Calculated properties

Calculations on tetragonal SrCu<sub>2</sub>O<sub>2</sub> (space group No. 141) with DFT-PBEsol (remark: without LO-TO splitting) yield a highest phonon wavenumber at q = 0 (without LO–TO splitting) of 612 1/cm.